Simulation summary

AM05 run on Al3PAs2 (space group I-4m2, #119) finished: theoretical widest band gap in the vicinity of the Fermi level = 1.421 eV, theoretical E_gap (HOMO-LUMO) = 1.421 eV